Computed values

- moly disilicide (space group I4/mmm, tetragonal), 0.2 at.% Mo-rich: r2SCAN + dilute-defect thermodynamics (remark: this method missed its lab check on diffusion in compounds; may not be converged with the cell's size) Q_eff (Si vacancy, ∥ c, 300 °C), formation plus migration 2.25 eV